Y2PtIn, film with its surfaces parallel to the (110) planes, approximately 10 Å thick, indexed in the ordered unit cell, with Cd on the outermost In sites; optB86b-vdW; electronic density of states near the Fermi level (within about 0.2 eV): 0.797 states/eV per atom
Ga3B5N4As4 (space group Cm), As_Ga^{0} center (next to 2 N), 32-atom supercell, elemental reference states; r2SCAN+rVV10 (remark: doubtful); E_f: 1.82 eV
Pd5SnSe2, sheet; rev-vdW-DF2; work function Φ: 4.88 eV
Pd8SbP2 (space group C2/m), (100) face, 10.6-Å-thick slab; v2-sregTM (remark: doubtful); electronic density of states near the Fermi level (within about 0.2 eV): 0.397 states/eV per atom
TiAl3 (space group I4/mmm), In_Al center (site 3 of 5), x_In = 4.17%; GGA-PBEsol; electronic density of states near the Fermi level (within about 0.4 eV): 0.394 states/eV per atom
MgNi4As2 (space group P42/mnm); r²SCAN; V/N: 13.3 Å3/atom
Rb2ZrCl4Br2 (space group C2/m), (010) face, 3.6-Å-thick slab; rev-vdW-DF2; electron affinity χ: 3.56 eV
Sc2Zn (space group Pnma); r²SCAN; V/N: 20.5 Å3/atom